Simulation summary

r2SCAN-D4//PBE0-D3(BJ) run on the gas-phase reaction RuCpEt(CO)2 + H2O → RuCp(OH)(CO)2 + C2H6 (remark: not checked against measurements) finished: reaction enthalpy at 298 K = 14.1 kJ/mol
PW6B95-D3(BJ)//ωB97X-D3(BJ) run on bimolecular oxidative-addition reaction between Rh(CH2CHCH2)(CO)2(g) and Si2H6(g) producing Rh(CH2CHCH2)(SiH3)2(CO)2(g) (remark: the same calculation in ωB97M-V missed its lab check on transition metals' reaction enthalpies) finished: reaction enthalpy at 298 K = -53.3 kJ/mol
PBE0-D3(BJ) run on gas-phase reaction SiH3(NSi2H6) + H2O → SiH3(OH) + disilazane, NSi2H6: disilylamido (remark: not checked against measurements) finished: reaction enthalpy at 298 K = -19.7 kJ/mol, reaction entropy at 298 K and 1 bar = 23 J/(mol K)
rev-vdW-DF2//PBE0-D3(BJ) run on gas-phase reaction Al(CH3CH(CH2)CH3)2(EtCp) → Al(CH3CH(CH2)CH3)(EtCp) + CH3CH(CH2)CH3 (remark: not checked against measurements) finished: reaction enthalpy at 298 K = 288.1 kJ/mol
ωB97M(2)//PBE0-D3(BJ) run on the gas-phase reaction TaH(OMe)4 → Ta(OMe)3 + MeOH (remark: not checked against measurements) finished: reaction enthalpy at 298 K = 244.6 kJ/mol
ωB97M-V//PBE0-D3(BJ) run on gas-phase reaction NbF5 → NbF4 + F (remark: not checked against measurements) finished: reaction enthalpy at 298 K = 509.4 kJ/mol
ωB97M(2)//PBE0-D3(BJ) run on the gas-phase reaction Rh(CH2CHCH2)3 → Rh(CH2CHCH2) + CH2CHCH2CH2CHCH2 (remark: not checked against measurements) finished: reaction enthalpy at 298 K = 251.9 kJ/mol
CCSD(T)//PBE0-D3(BJ) run on gas-phase reaction WOBr4 + NH3 → WOBr3(NH2) + HBr (remark: not checked against measurements) finished: reaction enthalpy at 298 K = 17.4 kJ/mol